compound; symmetry; case; theory; remark; result
the transition state of the gas-phase protolysis SiBr4 + N2H4 → SiBr3NHNH2 + HBr; -; singlet path; ωB97X-D3(BJ); -; "forming H–Br bond length 2.01 Å; Mayer's bond order for the nascent hydrogen-bromine bond 0.30"
clean Ru(0001) surface; -; "C atom (in C2H5Ga; bonded to 3 H and C) of reacted GaEt3 (split into C2H5Ga (on Ru) and 2 × C2H5 (on Ru)), at a coverage of 0.99/nm²"; r2SCAN ΔSCF on r2SCAN+rVV10 geometries; "not checked against measurements; other products may be lower; the hole is probably overscreened in this small cell; a charge-transfer final state, so the main line may lie higher"; "C 1s core-level shift vs. C bonded to 3 H and C in gaseous TEGa (adsorbate-free surface work function added) -0.55 eV; final-state (screening) part of the C 1s shift (relative to C bonded to 3 H and C in gaseous GaEt3, after adding the adsorbate-free surface's work function) -1.71 eV"
[Co(C2H4N4)(H2O)5]²⁺ in aqueous solution; -; "octahedral, quartet, ligand bound by 1 ring N, protonated at ring N; ligand, in any protonation state: 3-amino-1,2,4-triazole"; ωB97M-V/SMD//B3LYP-D4 with no outer waters; -; "IAO charge on Co 1.42 e; intrinsic atomic orbital charge on the 3-amino-1,2,4-triazole ligand 0.12 e; mean q_IAO per H₂O ligand 0.09 e; intrinsic atomic orbital (IAO) charge of the most positive hydrogen 0.436 e; spin population on Co 2.79"
monoclinic β polymorph of Ga2O3 (C2/m) with Ga-site Nb doping (site fraction 4.17%, dopant density 1.6×10²¹/cm³); -; neutral dopant in a periodic supercell, site coordinated by 6 O, undoped r2SCAN lattice parameters, Cs site symmetry, without SOC; r²SCAN; "the same calculation in HSE06 missed its lab check; dopant states pin the Fermi level, so the carrier count is an estimate"; "optical effective mass along a of the undoped host in the rigid-band approximation at the same electron concentration 0.387 m_e; optical effective mass along b of the undoped host in the rigid-band approximation at the same electron concentration 0.381 m_e; Drude optical mass along a × b for the undoped host bands rigidly filled with the same number of conduction electrons 0.371 m_e"
InGaZnO4 quenched into the amorphous state at 3 K ps⁻¹; -; "O atom (bonded to 3 In; 3.98 Å from the defect) at interstitial H (charge +1; as a hydroxyl; nearest metals Ga at 2.3 Å, Ga at 2.7 Å, In at 2.8 Å, Zn at 2.9 Å and In at 3.0 Å)"; r²SCAN; "such values missed their lab check; a learned potential made the glass; includes a lasting rearrangement of the glass"; "oxygen-17 quadrupolar coupling C_Q 4.70 MHz; ηQ 0.53"
isolated Rh adatom at an Sb-alloyed B-type step edge on Rh(111) (Sb in alternate edge sites); -; -; GGA-PBEsol; "the adatom is metastable, as it's lower once it enters or rearranges the surface; the added element's arrangement is assumed"; "closest Rh contact distance at the base of the step 2.54 Å; Bader net atomic charge at the bottom of the step -0.08 e; Hirshfeld spin moment, absolute value, at the step's foot 0.00 μB"
diamond cubic Si; Fd-3m; Ge on Si's site next to interstitial N, charge +1, Cs symmetry; PBEsol at r2SCAN's lattice; -; shortest defect bond length d_N-Si from a single-k-point calculation in the 64-site supercell 1.713 Å
freestanding monolayer h-BN with Sn substituted at the N site; -; -; dielectric-dependent range-separated hybrid r2SCAN; such values missed their lab check; "(+/0) thermodynamic transition level above the valence band edge 2.40 eV; Fermi-level position of the +1/0 charge-state transition, with the vacuum level as zero -5.45 eV; (0/-) thermodynamic transition level above the valence band edge 4.90 eV; Fermi-level position of the 0/-1 charge-state transition, with the vacuum level as zero -2.95 eV"
loss of one H atom from adsorbed CH3OH to the surface, forming CH3O* and H*, on Al-terminated Al3Ta(110); -; -; rev-vdW-DF2; -; "TS O···H distance (bond cleavage) 1.32 Å; rigid-slab imaginary frequency at the first-order saddle point, given as a positive number 1272 cm⁻¹; net adsorbate charge at the transition state from Bader analysis -0.77 e; ZPE correction to the forward barrier -0.20 eV"
SiC-capped fcc Ir(111) with a thin, melt-quenched cap; -; layer areal density 45 atoms/nm², average of 2 samples, 102 Å² in-plane cell; r²SCAN; "not checked against measurements; a learned potential made the layer"; "fraction of reflected electrons with conserved in-plane wavevector 0.52; probability of electron reflection into another band 0.45"
a-HfO2 with an OH site density of 6.7 sites/nm²; -; butylamine adsorbed, in-plane cell area 1.19 nm²; transition-state theory on optB88-vdW//r2SCAN+rVV10; "not checked against measurements; one patch of a glass that a learned potential made"; "Arrhenius parameter Ea of molecular desorption at 250 °C 1.39 eV; log10(k_des/s⁻¹) for molecular desorption at 150 °C 1.7; log10(k_des/s⁻¹) for molecular desorption at 250 °C 4.8; log10(k_des/s⁻¹) for molecular desorption at 350 °C 7.0; log10(k_des/s⁻¹) for molecular desorption at 450 °C 8.5"
the reaction Zn(C2H5)* + WF6* → Zn(C2H5)F* + WF5* on W(110); -; -; RPBE//rev-vdW-DF2; "this method puts whole depositions too far uphill; an adsorbed state has a lower form, perhaps behind a barrier; an adsorbate has partly split"; reaction energy for separately adsorbed reactants and products -1.40 eV
monoclinic ZrO2; -; oxygen self-interstitial next to the oxygen self-interstitial, q = -2; r²SCAN; such values missed their lab check; "initial-state O 1s BE shift vs. pristine bulk (one atom at 0.7 Å from the defect center, lower-valued of 2 distinct environments there) 1.09 eV; initial-state O 1s core-level shift (CLS, binding-energy scale) from pristine bulk for one atom in the shell 0.7 Å from the defect center, higher in value of the shell's 2 site classes 1.19 eV; O 1s core-electron binding energy shift ΔCEBE referenced to defect-free bulk (initial-state model, mean of 2 atoms at a distance of 2.3 Å from the defect centre) -0.76 eV; initial-state O 1s BE shift vs. pristine bulk (one atom at 2.6 Å from the defect center, lower-valued of 2 distinct environments there) -0.50 eV; initial-state O 1s core-level shift (CLS, binding-energy scale) from pristine bulk for one atom in the shell 2.6 Å from the defect center, higher in value of the shell's 2 site classes -0.41 eV; initial-state shift in O 1s core-electron binding energy (ΔCEBE) from its perfect-crystal value, for a single atom 2.8 Å from the defect center -0.56 eV"
2-atom Ni nanocluster on a single-layer 1T-SnS2 nanosheet; -; best structure found, including reacted configurations; HSE06+D3(BJ)//r2SCAN+rVV10; "the same calculation in r2SCAN+rVV10 missed its lab check; an atom lies within the surface; it reacts with the surface, and a lower structure may well be missing"; "Eb = [n E_adatom/slab − E_cluster/slab − (n − 1) E_slab]/n -0.19 eV; cluster binding energy per atom with respect to atoms in vacuum (> 0 if bound) 3.21 eV"
polar orthorhombic (Pca21) ZrO2 with Ce on 12.5% of the cation sites, with the dopants filling adjacent cation planes in turn, normal to the polar phase's c axis; -; stress-free, Zr28Ce4O64 cell, single domain, axis 1 the long one and 3 along the polarization as counted from fluorite; HSE; not checked against measurements; "elastic stiffness constant C11 320 GPa; elastic stiffness constant C22 397 GPa; elastic stiffness constant C33 393 GPa; elastic stiffness constant C23 137 GPa; elastic stiffness constant C13 100 GPa; elastic stiffness constant C12 131 GPa"
clean α-Al2O3(0001); -; "C atom (bonded to 2 C and F; one of 2 alike) of intact adsorbed hexafluorobutadiene, at a coverage of 0.73/nm²"; HSE06 ΔSCF on r2SCAN+rVV10 geometries; not checked against measurements; core-level C 1s binding-energy shift (relative to C bonded to 2 C and F in gaseous C4F6) -1.99 eV
α-cristobalite SiO2(101) with 4.9 single silanols per nm²; -; "reaction O-Hf(C5H5)(NMe2)2* + iPrOH → O-Hf(C5H5)(NMe2)(OiPr)* + HNMe2 (co-reactant's ligand exchange; following O-H* + HfCp(NMe2)3 → O-Hf(C5H5)(NMe2)2* + HNMe2; the grafted Hf is bonded to one O of the surface), 1.63 nm² cell"; rev-vdW-DF2//r2SCAN+rVV10; "not checked against measurements; other bonds change too"; "energy change on going from the separated reactants to the separated products -0.81 eV; energy of reaction from isolated reactants to adsorbed products, before any product desorbs -1.11 eV; desorption energy of the gaseous product 0.30 eV"
amorphous In-Ga-Zn-O (In:Ga:Zn = 10:1:1); -; "O atom (bonded to 3 In and 1 Ga; 3.79 Å from the defect) at an O vacancy holding one H (charge -1; as H on metal; the missing O was bonded to 4 In; nearest metals In at 1.7 Å, In at 1.9 Å, In at 2.2 Å, In at 3.1 Å and In at 3.7 Å)"; r²SCAN; "such values missed their lab check; a learned potential made the glass; it may ionize in a larger cell; metals trap two of the electrons, and in HSE06 such forms are almost never as stable as charge +1"; "oxygen-17 quadrupolar coupling C_Q -2.02 MHz; ηQ 0.85"
aqueous cleavage of the Si-H bond of Si(BH3⁻)(SiH3)(OH)-H (a cluster model of silicon with boron) by HF; -; 1 M etchant, 3 more waters treated explicitly, associative channel; DLPNO-CCSD(T)/CBS//B3LYP-D4 plus ωB97M-V/SMD solvation; this method missed its lab check; "Gibbs free energy barrier at 25 °C (largest rise from the reactants or any preceding minimum) 123.3 kJ/mol; log10 of the per-bond transition state theory rate in s⁻¹ at 25 °C in 1 M etchant -8.8"
gas-phase reaction MoO2Cl2 + H2 → MoO2HCl + HCl; -; -; PBE0-D3(BJ); -; "imaginary frequency of the transition state (absolute value) 275 cm⁻¹; internuclear distance of the partially broken H-H bond in the activated complex 1.220 Å; Mo···Cl separation in the TS structure for the bond undergoing scission 2.722 Å; forming Cl-H bond length in the transition state 1.396 Å; forming Mo-H bond length in the transition state 1.787 Å"
electron-impact dissociative attachment of HOBr gas forming OH and Br⁻; -; -; B2GP-PLYP-D3(BJ)//ωB97X-D3(BJ); not checked against measurements; thermochemical threshold at 0 K -1.26 eV
monoclinic As2Se3; P21/c; B on As's site, on the 4e site with 3 Se neighbours at a mean 2.42 Å; HSE; -; "nearest-neighbour B–Se distance, charge state 0 1.94 Å; off-centre displacement of the B atom at charge 0 0.96 Å; nearest-neighbour B–Se distance, charge state -2 2.00 Å; off-centre displacement of the B atom at charge -2 0.79 Å"
cubic Ir; Fm-3m; isolated [100] wire in vacuum, 0.43 nm in diameter,, periodic cell of 4 atoms, current parallel to the wire, at 300 K; PBEsol on rescaled r2SCAN geometries; not checked against measurements; "Sharvin conductance at a Fermi-level offset of -0.2 eV 3.18 G₀; Sharvin conductance at a Fermi-level offset of -0.1 eV 3.33 G₀; Sharvin conductance at a Fermi-level offset of +0.1 eV 3.44 G₀; Sharvin conductance at a Fermi-level offset of +0.2 eV 3.37 G₀"
surface reaction SiHN(C(CH3)(NCH3))(CH3)(ads) → Me-amd(ads) + SiH(ads) on NiSi2(111) (Si termination); -; Me-amd: N,N'-dimethylacetamidinate; RPBE//rev-vdW-DF2; the barrier may be too low, as DFT didn't follow the whole path; activation barrier relative to the adsorbed reactant 0.54 eV